DFT results

We ran DFT (PBEsol) on ordered Hf0.5Zr0.5 (No. 187) and found that its theoretical density is 10.18 g/cm³, its nearest-neighbor distance averaged over all atoms is 3.120 Å, its lattice constant a is 3.171 Å, its c-axis lattice parameter is 5.052 Å and its average of the 12 shortest interatomic distances from the Zr site is 3.145 Å.

When Cu2CdSnTe4 (I-42m) is calculated with DFT (PBEsol), the theoretical density is 6.111 g/cm³, the nearest-neighbor distance averaged over all atoms is 2.618 Å, the lattice constant a is 6.201 Å, the c-axis lattice parameter is 12.28 Å and the average of the 4 shortest interatomic distances from the Te site is 2.682 Å. Measurements on it find a density of 6.127 g/cm³ (stannite, 300 K, X-ray) and a = 6.198, c = 12.256 Å (stannite, 300 K).